DFT results

Sn2Ge5C (P3m1) by LDA → density of states N(E) averaged over approximately EF ± 0.2 eV 0.107 states/eV per atom